Calculations on Ti$_{3}$VSi$_{8}$ in Amm2, No. 38 with r2SCAN meta-GGA yield a D$_{calc}$ of 4.192 g cm⁻³, an average distance from each atom to its closest neighbor of 2.474 angstrom, an a of 7.114 angstrom, a length of lattice vector b of 3.496 angstrom, a lattice constant c of 13.36 angstrom and an average V-site bond length (10 nearest neighbors) of 2.617 angstrom.

Calculations on AlYSc$_{2}$O$_{6}$ in R3, No. 146 with DFT-LDA yield a D$_{calc}$ of 4.617 g cm⁻³, an average distance from each atom to its closest neighbor of 1.967 angstrom, an a of 5.248 angstrom, a lattice constant c of 13.65 angstrom and an average Y-site bond length (6 nearest neighbors) of 2.277 angstrom.

With PBE+D3(BJ), we obtain for TiMoS2Se2 in P3m1 a D$_{calc}$ of 5.342 g cm⁻³, an average distance from each atom to its closest neighbor of 2.452 angstrom, an a of 3.286 angstrom, a lattice constant c of 12.16 angstrom and an average Ti-site bond length (6 nearest neighbors) of 2.472 angstrom.

Experimentally, CaF2 (Fm-3m) has a density of 3.18 g/cm³ (CaF2 type) and a = 5.46 Å (fluorite, 298 K). With GGA-PBEsol, we obtain for fluorite calcium fluoride a D$_{calc}$ of 3.245 g cm⁻³, an average distance from each atom to its closest neighbor of 2.350 angstrom, an a of 5.427 angstrom and an average Ca-site bond length (8 nearest neighbors) of 2.350 angstrom.

With PBE+D3(BJ), we obtain for ReNbS$_{4}$ in P-6m2, No. 187 a D$_{calc}$ of 6.340 g cm⁻³, an average distance from each atom to its closest neighbor of 2.424 angstrom, an a of 3.260 angstrom, a lattice constant c of 11.59 angstrom and an average Nb-site bond length (6 nearest neighbors) of 2.455 angstrom.

Calculations on SnZnO2 in P4mm with r2SCAN+rVV10 yield a D$_{calc}$ of 5.382 g cm⁻³, an average distance from each atom to its closest neighbor of 2.045 angstrom, an a of 3.820 angstrom, a lattice constant c of 4.569 angstrom and an average Zn-site bond length (4 nearest neighbors) of 1.994 angstrom.

With GGA-PBEsol, we obtain for TaMoN2 in P3m1 a D$_{calc}$ of 12.42 g cm⁻³, an average distance from each atom to its closest neighbor of 2.179 angstrom, an a of 5.731 angstrom, a lattice constant c of 5.733 angstrom and an average Ta-site bond length (6 nearest neighbors) of 2.197 angstrom.

With GGA-PBE, we obtain for GeTiO3 in P4mm a D$_{calc}$ of 4.218 g cm⁻³, an average distance from each atom to its closest neighbor of 1.919 angstrom, an a of 3.755 angstrom, a lattice constant c of 4.705 angstrom and an average Ge-site bond length (8 nearest neighbors) of 2.558 angstrom.